SiHI₃ (P6₃), pressure: 2 GPa
functional: TASK
calculated electronic band gap: 4.41 eV

InAsS₃Se (P1), with the lattice vectors of InPS₃Se
functional: r²SCAN
polycrystalline transverse sound velocity: 1.728 km/s
Debye temperature from elastic constants: 194.2 K

LuCoAl₄ (Cmcm)
functional: PET-OMat-S (machine-learned potential)
softest optical mode frequency at q = 0 (negative if unstable): 81.02 cm^-1

Cu2RhBr6 (R-3), on the lattice of Cu2RhCl6
functional: GGA-PBEsol
magnetic moment: 0.11 μB per atom

EuAgTeF (P4/nmm)
functional: HSE
calculated electronic band gap: 1.92 eV

SnC (P3m1)
functional: WC
calculated minimum direct energy gap: 0.831 eV

BaSrTl2I6 (R3)
functional: SCAN
cell volume per atom: 49.7 Å3/atom

CaC₂ (I4/mmm), -3.6% (110) biaxial strain
functional: GLLB-SC
calculated electronic band gap: 2.57 eV

Mn₂Pd₄InSn (R-3m), in the ferromagnetic phase
functional: GGA-PBEsol
magnetic moment: 1.04 μB per atom

Pd₆Te₅S (R32)
functional: GGA-PBEsol
cell volume per atom: 20.2 Å3/atom

Nb₇Cr (I4/mmm)
functional: MACE-MPA-0 (machine-learned potential)
enthalpy of formation: 0.04 eV/atom

MgHg₃SeTe₃ (P3m1)
functional: PET-MAD-S 1.6 (machine-learned potential)
cell volume per atom: 33.7 Å3/atom

4H-SiC (P6₃mc), P63mc before relaxation
functional: PET-MAD-S 1.6+D3(BJ) (machine-learned potential)
enthalpy of formation: -0.36 eV/atom
measured: formation enthalpy = -66.6 kJ/mol (4H)

GeHfO3 (Pm-3m)
functional: HSE
remark: doubtful: two programs disagree under PBEsol
enthalpy of formation: -2.19 eV/atom

Pb2FeMoO6 (I4/m)
functional: GGA-PBEsol
electronic DOS in a window of about ±0.2 eV centered on the Fermi energy: 0.212 states/eV per atom
spin polarization P close to the Fermi level: -99.80 %
maximum site-projected spin moment: 3.712 Bohr magnetons

HfMo₃S₆Te₂ (P3m1)
functional: r2SCAN+D3(BJ)
enthalpy of formation: -0.95 eV/atom

Ag₆SbPS₆ (R3)
functional: HSE06@PBE
calculated minimum direct energy gap: 2.402 eV

Ca2Co2N3 (C2/m)
functional: GGA-PBEsol
electronic DOS in a window of about ±0.2 eV centered on the Fermi energy: 0.759 states/eV per atom
maximum site-projected spin moment: 0.006 Bohr magnetons
spin polarization P close to the Fermi level: -3.72 %

Ti4O5 (I4/m), +2% uniaxial strain along [001]
functional: r²SCAN
mean lateral strain ε_lat: -0.382 %

Gd3Co6Ga2 (Im-3m)
functional: PBE+U
cell volume per atom: 16.2 Å3/atom

Sb₄Se₂S₃ (C2/c)
functional: r2SCAN+rVV10
remark: doubtful: it includes the strain energy of another functional's geometry
enthalpy of formation: -0.19 eV/atom

Ti₂NbAl (P4/mmm), with the lattice vectors of Ti₂MoAl
functional: r²SCAN
calculated electronic band gap: 0.00 eV

Pt₂PN₃ (P2₁)
functional: PET-MAD-S 1.6 (machine-learned potential)
incompressibility: 228 GPa

Sr₂Zn₄GeSi₃ (P-4m2), +1% (001) biaxial strain
functional: rSCAN
electronic DOS in a window of about ±0.2 eV centered on the Fermi energy: 0.201 states/eV per atom